Calculated properties

rocksalt lead selenide(001) surface [Fm3̄m], 15.5 Å thin film by SCAN (remark: doubtful: it includes the strain energy of another functional's geometry) -> surface energy σ 0.25 J/m²
orthorhombic HfTi₂CN₂(010) surface [Immm], 8.8 Å thin film by PET-MAD-S 1.6 (machine-learned potential) -> surface energy σ 1.52 J/m²
rhombohedral In₂TeSe [R3m], freestanding sheet, number of layers: 2 by LDA -> calculated VBM–CBM gap 0.72 eV
monoclinic BiCdS₂Br(010) surface [C2/m], 6.0 Å thin film by PBEsol -> valence band maximum below the vacuum level 5.55 eV